Computed values

The neutral C self-interstitial in cubic Cs2LiCoC6N6 [Fm-3m] (supercell size: 32 atoms) was studied in DD-RSH-CAM, where its computed maximum gap around the Fermi energy equals 6.701 eV, its computed energy separation between the highest filled and lowest empty states equals 6.701 eV, its total magnetic moment per cell equals 2 μ_B and its highest spin magnetic moment among all atomic sites equals 1.494 μ_B.
rhombohedral Ca3GeN3 [R-3] was studied in SG4, where its computed maximum gap around the Fermi energy equals 0.713 eV and its computed energy separation between the highest filled and lowest empty states equals 0.563 eV.
A substitutional Sc impurity at the Ga site in spinel ZnGa2O4 [Fd-3m] (substituted fraction x = 1/8) was studied in r²SCAN+D3(BJ), where its computed maximum gap around the Fermi energy equals 3.311 eV and its computed energy separation between the highest filled and lowest empty states equals 3.311 eV.
A substitutional Cl impurity at the S site in monoclinic KN2O2SF5 [P2_1/m] (substituted fraction x = 1/4) was studied in DD-r²SCANH, where its computed maximum gap around the Fermi energy equals 5.234 eV, its computed energy separation between the highest filled and lowest empty states equals 5.234 eV, its total magnetic moment per cell equals 1 μ_B and its highest spin magnetic moment among all atomic sites equals 0.486 μ_B.